Simulation summary

compound & space group & theory & result \\
\hline
cubic ordered BaTa$_{0.5}$Nb$_{0.5}$O$_{3}$ & Fm$\bar{3}$m, No. 225 & r2SCAN & maximum spin moment within an atomic sphere 0.17 μ_B \\
LiCoCl3 & P21/m & r2SCAN+U+rVV10 & maximum spin moment within an atomic sphere 2.58 μ_B \\
orthorhombic CrEuGeO$_{5}$ & Pbam, No. 55 & r2SCAN+U & maximum spin moment within an atomic sphere 6.08 μ_B; energy of the lowest competing magnetic order relative to the lowest altermagnetic order -13 meV per magnetic atom \\
CrV2Se6 & C2/m & r2SCAN+rVV10 & maximum spin moment within an atomic sphere 2.57 μ_B \\
HfNiPt6 & P4/mmm & r2SCAN & maximum spin moment within an atomic sphere 1.14 μ_B \\
tetragonal AlZnIr$_{2}$Co$_{2}$Hf$_{2}$ & P$\bar{4}$m2, No. 115 & r2SCAN & maximum spin moment within an atomic sphere 1.30 μ_B; energy of the lowest competing magnetic order relative to the lowest altermagnetic order -6.3 meV per magnetic atom \\
cubic Au$_{3}$MnTe$_{4}$ & P$\bar{4}$3m, No. 215 & r2SCAN+rVV10 & maximum spin moment within an atomic sphere 4.30 μ_B \\
tetragonal Al$_{4}$Co$_{5}$Hf & P4/mmm, No. 123 & r2SCAN & maximum spin moment within an atomic sphere 1.07 μ_B \\